DFT results

| formula | space group | method | result |
|---|---|---|---|
| ordered SrAl0.25In0.75 | Pm, No. 6 | PET-OMat-S (machine-learned potential) | Voigt–Reuss–Hill shear modulus 13.12 GPa; Young's modulus E in the Hill approximation 32.37 GPa; frequency of the highest optical mode at Γ in the computed cell 222.7 cm-1; Poisson's ratio from the Hill-averaged bulk and shear moduli 0.234; polycrystalline longitudinal elastic wave velocity vl 3.032 km/s; transverse sound velocity vt of the polycrystalline aggregate 1.787 km/s |
| PdLaMg2 | Cmcm, No. 63 | SevenNet-l3i5 (machine-learned potential) | Voigt–Reuss–Hill shear modulus 11.84 GPa; Young's modulus E in the Hill approximation 33.04 GPa; Poisson's ratio from the Hill-averaged bulk and shear moduli 0.395; polycrystalline longitudinal elastic wave velocity vl 3.659 km/s; transverse sound velocity vt of the polycrystalline aggregate 1.524 km/s; θD from elastic constants 178.1 K |
| PdV7Nb | Imm2, No. 44 | MACE-MPA-0 (machine-learned potential) | Voigt–Reuss–Hill shear modulus 48.76 GPa; Young's modulus E in the Hill approximation 134.2 GPa; frequency of the highest optical mode at Γ in the computed cell 248.4 cm-1; mixing enthalpy with respect to I4/mmm Nb8Pd and I4/mmm V8Pd 14.62 meV/atom; Poisson's ratio from the Hill-averaged bulk and shear moduli 0.377; polycrystalline longitudinal elastic wave velocity vl 5.814 km/s |
| InAlMgTe4 | Ama2, No. 40 | PET-OMAD-S (machine-learned potential) | Voigt–Reuss–Hill shear modulus 13.57 GPa; Young's modulus E in the Hill approximation 35.15 GPa; frequency of the highest optical mode at Γ in the computed cell 318.4 cm-1; mixing enthalpy with respect to Ama2 MgAl2Te4 and Ama2 MgIn2Te4 2.911 meV/atom; Poisson's ratio from the Hill-averaged bulk and shear moduli 0.295; polycrystalline longitudinal elastic wave velocity vl 3.092 km/s |
| PdCoTiZr | P4mm, No. 99 | PET-OMat-S (machine-learned potential) | Voigt–Reuss–Hill shear modulus 29.92 GPa; Young's modulus E in the Hill approximation 84.02 GPa; stiffness matrix element C11 163.4 GPa; stiffness matrix element C12 141.7 GPa; stiffness matrix element C13 122.5 GPa; stiffness matrix element C33 215.6 GPa |
| Mg2InRu3Co6C3 | C2/m | PET-OMat-S (machine-learned potential) | Voigt–Reuss–Hill shear modulus 112.8 GPa; Young's modulus E in the Hill approximation 282.8 GPa; frequency of the highest optical mode at Γ in the computed cell 737.6 cm-1; mixing enthalpy with respect to P4/mmm MgRuCo2C and P4/mmm InRuCo2C -5.443 meV/atom; Poisson's ratio from the Hill-averaged bulk and shear moduli 0.253; polycrystalline longitudinal elastic wave velocity vl 6.531 km/s |
| BaCaCo5Ge4 | Cm | PET-OMat-S (machine-learned potential) | Voigt–Reuss–Hill shear modulus 29.72 GPa; Young's modulus E in the Hill approximation 75.63 GPa; frequency of the highest optical mode at Γ in the computed cell 349.0 cm-1; mixing enthalpy with respect to C2/m Ba2Co5Ge4 and C2/m Ca2Co5Ge4 24.03 meV/atom; Poisson's ratio from the Hill-averaged bulk and shear moduli 0.272; polycrystalline longitudinal elastic wave velocity vl 3.863 km/s |
| MgZr5ScSn | Amm2 | PET-OMat-S (machine-learned potential) | Voigt–Reuss–Hill shear modulus 37.73 GPa; Young's modulus E in the Hill approximation 98.57 GPa; frequency of the highest optical mode at Γ in the computed cell 257.9 cm-1; mixing enthalpy with respect to P-6m2 MgZr6Sn and P-6m2 MgSc6Sn 8.626 meV/atom; Poisson's ratio from the Hill-averaged bulk and shear moduli 0.306; polycrystalline longitudinal elastic wave velocity vl 4.772 km/s |
| ZnCdGe2As4 | I-4, No. 82 | PET-OMat-S (machine-learned potential) | Voigt–Reuss–Hill shear modulus 29.10 GPa; Young's modulus E in the Hill approximation 74.09 GPa; stiffness matrix element C11 81.02 GPa; stiffness matrix element C12 41.03 GPa; stiffness matrix element C13 41.85 GPa; stiffness matrix element C33 78.57 GPa |
| AlSiO3 | P-31m, No. 162 | DFT (PBEsol) | Voigt–Reuss–Hill shear modulus 89.02 GPa; Young's modulus E in the Hill approximation 224.5 GPa; stiffness matrix element C11 358.0 GPa; stiffness matrix element C12 95.83 GPa; stiffness matrix element C13 73.42 GPa; stiffness matrix element C33 239.7 GPa |
| Al16Ir2Ti3Hf | I4mm, No. 107 | PET-OMat-S (machine-learned potential) | Voigt–Reuss–Hill shear modulus 58.81 GPa; Young's modulus E in the Hill approximation 150.0 GPa; frequency of the highest optical mode at Γ in the computed cell 432.2 cm-1; mixing enthalpy with respect to P4/mmm Hf2IrAl8 and P4/mmm Ti2IrAl8 0.748 meV/atom; Poisson's ratio from the Hill-averaged bulk and shear moduli 0.275; polycrystalline longitudinal elastic wave velocity vl 6.033 km/s |
| CdHg3Mg4S2Se6 | Cm | PET-OMAD-S (machine-learned potential) | Voigt–Reuss–Hill shear modulus 13.13 GPa; Young's modulus E in the Hill approximation 36.22 GPa; frequency of the highest optical mode at Γ in the computed cell 337.6 cm-1; mixing enthalpy with respect to P3m1 Cd2Mg2SSe3 and P3m1 Hg2Mg2SSe3 -1.992 meV/atom; Poisson's ratio from the Hill-averaged bulk and shear moduli 0.379; polycrystalline longitudinal elastic wave velocity vl 3.569 km/s |
| Ga4Si2SeS | I-4, No. 82 | PET-OMat-S (machine-learned potential) | Voigt–Reuss–Hill shear modulus 36.40 GPa; Young's modulus E in the Hill approximation 90.06 GPa; frequency of the highest optical mode at Γ in the computed cell 396.8 cm-1; mixing enthalpy with respect to I-42d Ga2SiS and I-42d Ga2SiSe 2.922 meV/atom; Poisson's ratio from the Hill-averaged bulk and shear moduli 0.237; polycrystalline longitudinal elastic wave velocity vl 5.138 km/s |
| ZnCd5Se3Te2S | Pm | DFT (PBEsol) | Voigt–Reuss–Hill shear modulus 16.24 GPa; Young's modulus E in the Hill approximation 43.99 GPa; frequency of the highest optical mode at Γ in the computed cell 264.2 cm-1; mixing enthalpy with respect to Pm ZnCd5Se3Te3 and Pm ZnCd5Se3S3 4.220 meV/atom; Poisson's ratio from the Hill-averaged bulk and shear moduli 0.355; polycrystalline longitudinal elastic wave velocity vl 3.593 km/s |
| In8PtPd3Zr4 | I4/mmm, No. 139 | PET-OMat-S (machine-learned potential) | Voigt–Reuss–Hill shear modulus 36.83 GPa; Young's modulus E in the Hill approximation 98.72 GPa; frequency of the highest optical mode at Γ in the computed cell 185.0 cm-1; mixing enthalpy with respect to P4/mmm ZrPdIn2 and P4/mmm ZrPtIn2 -3.524 meV/atom; Poisson's ratio from the Hill-averaged bulk and shear moduli 0.340; polycrystalline longitudinal elastic wave velocity vl 4.044 km/s |
| Sc6Te2Se | C2/m, No. 12 | PET-MAD-S 1.6 (machine-learned potential) | Voigt–Reuss–Hill shear modulus 38.08 GPa; Young's modulus E in the Hill approximation 96.59 GPa; Poisson's ratio from the Hill-averaged bulk and shear moduli 0.268; polycrystalline longitudinal elastic wave velocity vl 4.964 km/s; transverse sound velocity vt of the polycrystalline aggregate 2.794 km/s; θD from elastic constants 326.2 K |